Q: What does r²SCAN give for NaSbSe2 [P2/c]?
A: The computed electronic band gap is 0.9 eV.
Experiment gives NaSbSe2 (Fm-3m) a band gap of 1.3 eV (298 K, approximate).

Q: What does HSE06@PBE give for Cd₂HgS₃ [I4̄m2] (biaxially strained by -2% in the (001) plane) (remark: doubtful: the k-mesh, or the interpolation on it, may be too coarse)?
A: The computed electronic band gap is 1.4 eV.

Task: estimate the HSE03 result for Si₃CO₈ [C2].
Answer: computed electronic band gap 7.6 eV

Q: What does GGA-PBE give for TlSbO2 [P4mm] (-1.5% biaxial strain in the (001) plane)?
A: The computed electronic band gap is 1.0 eV.

Task: estimate the r²SCAN+D3(BJ) result for InGaSeTe [P3̄m1].
Answer: computed electronic band gap 0.4 eV

Q: What does GGA-PBEsol give for MgY₂S₄ [Fd3̄m] (cell parameters taken from MgSc₂S₄)?
A: The computed electronic band gap is 1.5 eV.
Experimentally, unstrained MgY2S4 (monoclinic) has a band gap of 2.38 eV.

Q: What does GGA-PBEsol give for In3GaAs3P [Amm2]?
A: The computed electronic band gap is 0.0 eV.

Task: estimate the revPBE+D3(BJ)+SOC result for Al₆P₅As [C222].
Answer: computed electronic band gap 1.5 eV